Simulation summary

r2SCAN predicts that a NiAs-type manganese antimonide(10-12) slab (terminated by Sb over 2 Mn) has a tensile surface stress averaged over directions of 1.1 N/m. r2SCAN gives a niobium dioxide(010) slab [P21/c] (terminated by O over O and Nb) a surface energy of 1.19 J/m2. HSE06 gives a Ta2Ba3O8(01-12) slab [R-3m] (terminated by O over Ba, from the bulk band edges) an electron affinity of 0.44 eV. r2SCAN with HSE06 band edges predicts that a Sn antisite on the Lu site (Sn_Lu) in pyrochlore lutetium stannate has a transition level above valence band (+1/-1) of 2.98 eV and a transition level below conduction band (+1/-1) of 1.44 eV. HSE06 gives a NbBi3O7(010) slab [C2221] (terminated by O (out of 4 O) over 2 Bi, 3 O (out of 4 O) and 2 O, from the bulk band edges) an electron affinity of 2.42 eV. r2SCAN predicts that an AlZn2CuS4(110) slab [I-42m] (terminated by Zn2S2 over CuAlS2, from the bulk band edges) has an electron affinity of 3.52 eV. PBE0 predicts that a Si–Lu defect pair (Si_Hf–Lu_Hf) in monoclinic hafnia (remark: the host may rearrange around Lu_Hf–Si_Hf(+1)) has a binding energy (positive if they attract) (Lu_Hf(0) + Si_Hf(+1) → Lu_Hf–Si_Hf(+1)) of 0.61 eV. r2SCAN+rVV10 with HSE06 band edges gives P at the Si position (P_Si) in CdAg2SiTe4 [I-42m] a transition level above valence band (+1/0) of 0.53 eV, a transition level below conduction band (+1/0) of 0.58 eV, a transition level above valence band (0/-1) of 0.93 eV and a transition level below conduction band (0/-1) of 0.18 eV. r2SCAN predicts that a zirconium orthosilicate(100) slab [I41/amd] (terminated by O over ZrSiO2) has a filled surface states above valence top of 0.42 eV, an empty surface states below conduction bottom of 0.12 eV and a tensile surface stress averaged over directions of 2.6 N/m. r2SCAN predicts that the (010) surface of CaNiSi2 [Cmcm] (ending in Ni over 2 Si) has a work function of 4.60 eV. r2SCAN predicts that the (10-10) surface of Y2In [P63/mmc] (ending in YIn over 2 Y) has a work function of 3.53 eV. r2SCAN predicts that cubic ReO3 [Pm-3m] has a formation energy of -1.76 eV/atom. In the lab, it shows a formation enthalpy of -605.4 kJ/mol. HSE06 gives Al on Hf's site next to Sr on Hf's site in HfZrO4 [Pc] (an ordered alloy) a binding energy (positive if they attract) (Fermi level at mid-gap) of 0.12 eV and a binding energy (positive if they attract) (Fermi level at the conduction band's bottom) of 0.12 eV. r2SCAN gives a D019 Ir3W(10-11) slab (terminated by 2 Ir over WIr) an outer atoms move out from slab middle (Ir) of -0.14 Å. HSE06 gives Y at the Ba position (Y_Ba) in dibarium silicide [Pnma] (Wyck. 4c, x/a = 0.15, y/b = 0.25, z/c = 0.58) (remark: further charges may be stable) a transition level above valence band (+1/0) of 0.30 eV and a transition level below conduction band (+1/0) of 0.00 eV. r2SCAN predicts that the (001) surface of NaLa2IrO6 [P21/c] (ending in 0.5 O (out of 2 O) over LaO, LaO, 2 O, NaIr, 2 O, LaO, LaO, 2 O and NaIr, from the bulk band edges) has an ionization energy of 4.37 eV.